{"formula": "hexagonal TiGe", "sg": "P63/mmc", "xc": "DFT (PBE)", "volume [Å³/atom]": 21.7}
{"formula": "rhombohedral PbHgSSe", "sg": "R3m", "xc": "DFT (PBEsol)", "volume [Å³/atom]": 31.2}
{"formula": "orthorhombic VWN2", "sg": "Imm2", "xc": "DFT (PBEsol)", "volume [Å³/atom]": 9.3}
{"formula": "WMoZn12", "sg": "R-3m", "xc": "PW91", "volume [Å³/atom]": 16.1}